Calculated properties

With LC-ωPBE-D3(BJ)/SMD//B3LYP-D4, we obtain for the aqueous cleavage of the Si-O bond of Si(CH=CH2)(CH3)2-OSiH3 (a cluster model of a silylated oxide or low-k film) by HF (1 M etchant, 3 more waters treated explicitly, associative channel) (remark: this method missed its lab check) a Gibbs energy of the reactant complex relative to the separated reactants (25 °C) of 25.1 kJ/mol, a Gibbs energy of the first transition state relative to the separated reactants (Si-F forms and 2 H transfers, 25 °C) of 101.5 kJ/mol, a Gibbs energy of the intermediate relative to the separated reactants (adduct, 25 °C) of 99.4 kJ/mol and a Gibbs energy of the product complex relative to the separated reactants (25 °C) of 20.7 kJ/mol.
With r2SCAN+rVV10, we obtain for iodine replacing selenium (I_Se) in orthorhombic Sb2Se3 (4c Wyckoff site, 3 Sb neighbors, mean distance 2.76 Å) a distance from the I atom to its nearest neighbour, Sb (charge -1) of 3.11 Å and a displacement of the I atom from the lattice site (charge -1) of 0.25 Å.
With ωB97M-V//ωB97X-D3(BJ), we obtain for the gas-phase dissociative ionization e⁻ + In(OH)(Me-amd)2 → In(Me-amd)2⁺ + OH + 2 e⁻ (Me-amd: N,N'-dimethylacetamidinato) (remark: not checked against measurements) a thermochemical threshold energy at 0 K of 8.74 eV.
With HSE06 on r2SCAN geometries, we obtain for an O atom (bonded to 4 In; 2.73 Å from the defect) at an O vacancy holding two H (charge 0; as two H on metals; the missing O was bonded to 4 In; nearest metals In at 2.0 Å, In at 2.2 Å, In at 2.3 Å, In at 2.4 Å and In at 3.3 Å) in In2O3 with an amorphous structure (remark: such values missed their lab check; a learned potential made the glass) a quadrupole coupling C_Q of ¹⁷O of 1.36 MHz.
Calculations on Si-doped polar orthorhombic Hf0.75Zr0.25O2 (Pca2₁) with Si on 3.12% of cation sites (0 GPa, Hf23Zr8SiO64 quasirandom supercell, single configuration) with DFT (LDA) yield a mean static permittivity (at fixed strain) of 22.7, a static permittivity along the long axis a (at fixed strain) of 19.7, a static permittivity along b (at fixed strain) of 25.2 and a static permittivity along the polar axis c (at fixed strain) of 23.3.
Calculations on the oxygen-vacancy–chlorine complex near the interface of SiO2-capped polar GaN (Ga-face (0001) GaN/a-SiO2 interface 1, 0.7 Å into the SiO2) with TASK (remark: one site in one model; includes a wider rearrangement of the stack; the same calculation in HSE06 missed its lab check) yield a transition level above valence band of GaN (+1/-1) of 2.40 eV.
With r2SCAN+rVV10, we obtain for the reaction Zn-O + H2 → Zn-H + H-O of one molecule with one Zn-O bond in amorphous-phase ZnSnO3 (for one 1.99 Å bond chosen as representative, with 4 O around the Zn under attack and 4 Zn around the leaving O, at 90°, 109° and 113° to the bond) (remark: this method missed its lab check on reaction energies; a learned potential made the glass; other bonds change too; the search is unsure in glasses with a metal; reducing the cations instead may be far more favourable) a free energy of reaction (each gas at 1 bar, 25 °C) of 1.36 eV, a free energy of reaction (each gas at 1 bar, 400 °C) of 1.86 eV and a free energy of reaction (each gas at 1 bar, 900 °C) of 2.53 eV.
Calculations on the reaction Al(CH3CH(CH2)CH3)2(Cp)* → Al(CH3CH(CH2)CH3)2* + (Cp)* on Al/Cu-terminated η2-CuAl(001) (axes b < c < a) with harmonic transition-state theory on RPBE//rev-vdW-DF2 yield a log10 of the backward rate constant in s⁻¹ (300 °C, per site at unit coverages) of 5.8 and a log10 of the reaction probability per collision from the gas (300 °C) of -11.5.
Calculations on a shorted capacitor of polar (Pca21) Hf0.5Zr0.5O2 (001) between Mo(110) electrodes (8 cation planes thick, ordered alloy, bcc Mo strained to fit the film, abrupt single-domain model, polarization counted from cubic fluorite, with 1/2 N added for each outermost cation at its top interface, polarized away from the top interface) with r2SCAN+rVV10 (remark: not checked against measurements) yield an out-of-plane electric field in the film (negative if it opposes the polarization) of 0.9 MV/cm.
With rev-vdW-DF2, we obtain for the band of the O-H stretch of OH bonded to Ga and In (one mode per cell) at the reacting site before the step O-H* + O-AlMe2* → (O)2AlMe* + CH4 (earlier: AlMe3 monomer binds at O-H and loses Me as CH4) on a-InGaZnO4 surface at a coverage of 6.9 OH/nm² (cell area 1.2 nm²) (remark: such values missed their lab check in r2SCAN+rVV10; one small patch, and a learned potential made the glass) a harmonic wavenumber of 3662 cm-1.
Calculations on the indium–oxygen complex (In_Si–O_i) in Si (total magnetization (μB): 1 for q = 0, 0 for q = -1) with DD-r2SCAN (remark: the pair isn't bound at some charges; such values missed their lab check) yield a vertical emission energy if radiative (electron capture at charge 0) of 0.45 eV and a vertical photoionization energy (hole release from charge 0) of 0.69 eV.
With rev-vdW-DF2, we obtain for solid Gd(bipy)(hfac)3 (hypothetical molecular crystal built by substitution in the Tb analogue's structure, P-1, 4 f.u. in the primitive cell, crystallographic disorder replaced by an ordered arrangement) a mean Gd-O bond length of 2.368 Å, a mean Gd-N bond length of 2.529 Å, a shortest intermolecular F-H contact of 2.38 Å, a shortest intermolecular F-C contact of 3.01 Å, a shortest intermolecular N-C contact of 3.25 Å and a shortest intermolecular Gd-F contact of 4.25 Å.